Simulation summary

| Crystal | Symmetry | Case | Theory | Remark | Result |
|---|---|---|---|---|---|
| Ni$_2$Si (111) surface | Pnma, #62 | outer planes as cut: Ni/Ni/Ni/Ni at depths of 0.0/0.1/0.3/0.4 Å, axes: 5.0 × 3.7 × 7.0 Å | optB88-vdW//rev-vdW-DF2 | not checked against measurements | E$_{surf}$ (at mid-range chemical potentials) 2.23 J/m^2 |
| amorphous SiO$_2$ film surface with an areal OH density of 4.1/nm² | - | reaction O-H* + Ru(EtCp)2 → O-Ru(EtCp)* + EtCpH (Ru(EtCp)2 = bis(ethylcyclopentadienyl)ruthenium) at a full inhibitor layer of (dimethylamino)trimethylsilane (bound by SiMe3(NMe2) + H* → SiC3H9* + C2H7N; 2.8 per nm²), less one molecule per cell,, supercell area of 1.45 nm² | r²SCAN+rVV10 | not checked against measurements; one patch of a glass that a learned potential made; the slab has a lower form | transition-state energy relative to the separated reactants 1.69 eV; activation barrier from the adsorbed state 2.45 eV; energy of the adsorbed products relative to the separated reactants 0.62 eV; ΔE$_{rxn}$ (separated reactants → separated products) 2.05 eV |